Al2BN3 in Amm2 | optB86b-vdW (remark: doubtful: it includes the strain energy of another functional's geometry) | E_mix (ref. BN and AlN, both P-6m2): 113.8 meV atom⁻¹
AlBN2 in Amm2 | LDA (remark: doubtful: the cell and its end members may not have kept one structure) | E_mix (ref. BN and AlN, both P-6m2): 211.4 meV atom⁻¹